DFT results

[r²SCAN+rVV10] Pt7Al (Fm-3m): mean atomic volume = 15.0 Å^3/atom